Simulation summary

## a-HfO$_2$ with an OH site density of 6.7 sites/nm², reaction O-H* + Hf(OiPr)4 → O-Hf(OiPr)3* + iPrOH (Hf(OiPr)4 = tetraisopropoxohafnium) at a full inhibitor layer of bis(dimethylamino)dimethylsilane (bound by SiMe2(NMe2)2 + H* → SiC4H12N* + C2H7N; 1.7 per nm²), 1.19 nm² cell
r²SCAN+rVV10 results
remark: a surface atom is drawn up, over an unknown barrier; one patch of a glass that a learned potential made
Bader atomic charge of the H atom taking part in the reaction, at the transition state: 0.62 e
Bader atomic charge of the Hf atom taking part in the reaction, at the transition state: 2.69 e